crystal & symmetry & method & states at the Fermi level [per eV per atom] \\
\hline
tetragonal CoPdAs & P4/nmm, tetragonal & DFT (r2SCAN) & 0.19 \\